DFT results

[TPSS] tetragonal RuIn2 [P4/mmm], neutral ruthenium-site vacancy, 24-atom cell: density of electronic states g(E) within roughly 0.4 eV on either side of the Fermi level = 0.498 states/eV per atom
[r2SCAN] triclinic Sc2Ti2N3 [P-1], phosphorus replacing nitrogen (next to 3 Sc and 3 Ti), 1 in 15: density of electronic states g(E) within roughly 0.4 eV on either side of the Fermi level = 0.396 states/eV per atom
[optB88-vdW] δ′-dititanium nitride, indium replacing titanium, 1 in 20: density of electronic states g(E) within roughly 0.4 eV on either side of the Fermi level = 0.557 states/eV per atom
[optB88-vdW] monoclinic Sc2Pd2Ge [C2/c]: density of electronic states g(E) within roughly 0.4 eV on either side of the Fermi level = 0.570 states/eV per atom
[PBEsol] tetragonal Hf5Te4 [I4/m], tungsten replacing hafnium (13-fold site), 1 in 15: density of electronic states g(E) within roughly 0.4 eV on either side of the Fermi level = 0.505 states/eV per atom
[LDA] Zr2PdNi3Al2 [P3m1], neutral Ni-on-Al antisite (next to 6 Ni), 32-atom cell: density of electronic states g(E) within roughly 0.4 eV on either side of the Fermi level = 0.646 states/eV per atom
[PBEsol] rock-salt ZrC [Fm-3m], Ga substituting for Zr, 1 in 16: density of electronic states g(E) within roughly 0.4 eV on either side of the Fermi level = 0.235 states/eV per atom
[r2SCAN] cubic ZrNbAl4 [F-43m], titanium replacing zirconium, 1 in 4: density of electronic states g(E) within roughly 0.4 eV on either side of the Fermi level = 0.415 states/eV per atom
[BEEF-vdW] tetragonal Nb3Au2 [I4/mmm], iridium replacing gold, 25% Ir: density of electronic states g(E) within roughly 0.4 eV on either side of the Fermi level = 0.765 states/eV per atom
[PBEsol] tetragonal Nb5S2 [I4/mmm]: density of electronic states g(E) within roughly 0.4 eV on either side of the Fermi level = 0.664 states/eV per atom
[rVV10] TaW2MoS8 [Cm], neutral S vacancy (site 4 of 8), 24-atom cell (remark: doubtful: it relaxed to a cell whose proportions differ from the given one's by over 8%): density of electronic states g(E) within roughly 0.4 eV on either side of the Fermi level = 0.226 states/eV per atom
[r²SCAN+SOC] orthorhombic Pd2Cu3Ga8 [Cmmm]: density of electronic states g(E) within roughly 0.4 eV on either side of the Fermi level = 0.299 states/eV per atom
[r²SCAN+SOC] tetragonal K4W2OCl10 [I4/mmm], neutral chlorine-site vacancy (3-fold site), 34-atom cell: density of electronic states g(E) within roughly 0.4 eV on either side of the Fermi level = 0.535 states/eV per atom
[WC] orthorhombic Zr3HfTi2Pd6 [Cmmm]: density of electronic states g(E) within roughly 0.4 eV on either side of the Fermi level = 1.036 states/eV per atom
[r²SCAN+SOC] rhombohedral Y13PbAs7Sb7 [R3]: density of electronic states g(E) within roughly 0.4 eV on either side of the Fermi level = 0.195 states/eV per atom
[AM05] tetragonal Ag2CuSbTe4 [I-42m], zinc replacing copper, 1 in 5: density of electronic states g(E) within roughly 0.4 eV on either side of the Fermi level = 0.457 states/eV per atom